Computed values

According to DD-RSH-CAM, a substitutional palladium impurity at the cadmium site in zinc-blende CdS [F-43m, No. 216] has a distance from the Pd atom to its nearest neighbour, S (charge -1) of 2.47 Å and a displacement of the Pd atom from the lattice site (charge -1) of 0.02 Å.